DFT results

compound; space group; system; functional; work function Φ [eV]
Mg3Zr4; -; slab cut parallel to the (101) plane, about 9 Å thick ({771} on the underlying cubic axes); DFT-r2SCAN; 3.37
Zr3Co2Ga4; C2/m; (010) face, 8.1 Å film; r²SCAN+rVV10; 4.29
CrAl3; -; slab cut parallel to the (0001) plane, about 9 Å thick, with Zn for the outermost Al; DFT-PBEsol; 4.44
Sc2Ru3Al; Cmmm; (100) face, 10.8 Å film; DFT (LDA); 4.56
BaPdGe2; R-3m; (11-20) face, 8.6 Å film; HSE03+SOC; 3.23
Pt2Cu; R-3m; (0001) face, 13.2 Å film; BEEF-vdW; 5.87
Ag3Zn3Al; P63/m; (0001) face, 4.4 Å film; DFT-r2SCAN; 4.29
Ca3Ir2B; C2/c; (110) surface, 12.2 Å film; DFT-PBEsol; 2.97